## In2BiPo2 [P-3m1]
r2SCAN+rVV10 results
shear modulus: 11 GPa
elastic modulus: 30 GPa

## GdGaH [Cmcm, #63]
r2SCAN meta-GGA results
shear modulus: 48.9 GPa
elastic modulus: 121 GPa

## Hf$_{2}$Au [I4/mmm, #139]
r2SCAN meta-GGA results
shear modulus: 65 GPa
elastic modulus: 170 GPa

## Eu$_{2}$CdN$_{2}$ [I4/mmm, #139]
r2SCAN meta-GGA results
shear modulus: 57 GPa
elastic modulus: 140 GPa

## Mg$_{2}$CdB$_{2}$ [R$\bar{3}$m, #166]
r2SCAN meta-GGA results
shear modulus: 59 GPa
elastic modulus: 144 GPa

## KGa$_{2}$ [Imma, #74]
r2SCAN meta-GGA results
shear modulus: 16 GPa
elastic modulus: 40 GPa

## MgBe4S5 [I-4]
r2SCAN meta-GGA results
shear modulus: 52 GPa
elastic modulus: 130 GPa

## Ca4Gd2Mg3 [I4/mmm]
GGA-PBE results
shear modulus: 13 GPa
elastic modulus: 34 GPa

## Nb$_{2}$N (diniobium nitride) [I4$_{1}$/amd, #141]
r2SCAN meta-GGA results
shear modulus: 121.2 GPa
elastic modulus: 313 GPa

## Ti$_{5}$B$_{6}$H$_{6}$ [P$\bar{6}$m2, #187]
GGA-PBE results
shear modulus: 149 GPa
elastic modulus: 352 GPa

## Ba$_{2}$TiWO$_{6}$ [Fm$\bar{3}$m, #225]
r2SCAN meta-GGA results
shear modulus: 106 GPa
elastic modulus: 267 GPa

## AlSb (aluminum antimonide) [F$\bar{4}$3m, #216]
r2SCAN+rVV10 results
shear modulus: 32 GPa
elastic modulus: 82 GPa
measured: shear modulus = 33 GPa (polycrystal, 298 K), Young's modulus = 83 GPa (polycrystal, 298 K)

## β-SrCN2 [R-3m]
GGA-PBE results
shear modulus: 16 GPa
elastic modulus: 45 GPa

## ScVRe [Cmcm, #63]
r2SCAN meta-GGA results
shear modulus: 41.8 GPa
elastic modulus: 115 GPa

## NaB$_{3}$O$_{5}$ (sodium triborate) [Pccn, #56], no spin
r2SCAN+rVV10 results
shear modulus: 41 GPa
elastic modulus: 106 GPa

## Au2CdBi [P-6m2]
r2SCAN meta-GGA results
shear modulus: 19 GPa
elastic modulus: 53 GPa

## CuSbS2 [C2/c], no spin
r2SCAN meta-GGA results
shear modulus: 18 GPa
elastic modulus: 45 GPa

## zinc-blende ZnO
r2SCAN+rVV10 results
shear modulus: 39 GPa
elastic modulus: 108 GPa
measured: ZnO (P63mc): Young's modulus = 123.5 GPa (polycrystal, 298 K); ZnO (zincite, P63mc): shear modulus = 44.2 GPa (polycrystal, 298 K, 99% dense, ultrasonic interferometry)

## Li2AuSb [F-43m]
r2SCAN meta-GGA results
shear modulus: 25 GPa
elastic modulus: 67 GPa

## NaNbV2O8 [C2/m]
r2SCAN+rVV10 results
shear modulus: 29 GPa
elastic modulus: 71 GPa

## TaFeBi [F$\bar{4}$3m, #216], no spin
r2SCAN+rVV10 results
shear modulus: 74 GPa
elastic modulus: 195 GPa

## Al$_{2}$TeO$_{6}$ [R3, #146]
r2SCAN meta-GGA results
shear modulus: 109 GPa
elastic modulus: 268 GPa

## TlZrTe2 [P63/mmc]
r2SCAN meta-GGA results
shear modulus: 17 GPa
elastic modulus: 44 GPa

## YMgCu4 [F-43m]
r2SCAN meta-GGA results
shear modulus: 49 GPa
elastic modulus: 127 GPa

## HfCo2Ge2 [I4/mmm]
GGA-PBE results
shear modulus: 73 GPa
elastic modulus: 192 GPa

## YbMgIn [P$\bar{6}$2m, #189]
r2SCAN meta-GGA results
shear modulus: 24.8 GPa
elastic modulus: 62 GPa

## beta-MoB2 [R-3m]
GGA-PBE results
shear modulus: 224.8 GPa
elastic modulus: 540 GPa
measured: MoB2 (phase not stated): Young's modulus = 569 GPa

## KNaP$_{3}$ [Fmmm, #69]
r2SCAN+rVV10 results
shear modulus: 8 GPa
elastic modulus: 22 GPa

## Eu$_{2}$Ir$_{3}$PtSi$_{4}$ [P$\bar{4}$m2, #115]
GGA-PBE results
shear modulus: 89 GPa
elastic modulus: 219 GPa

## BaNiSi$_{2}$O$_{6}$ [I4/mmm, #139]
r2SCAN+rVV10 results
shear modulus: 40 GPa
elastic modulus: 105 GPa

## NaTlPo [Pnma, #62]
r2SCAN+rVV10 results
shear modulus: 10.5 GPa
elastic modulus: 27.1 GPa

## TmNiBeB [P212121]
GGA-PBE results
shear modulus: 73.4 GPa
elastic modulus: 185 GPa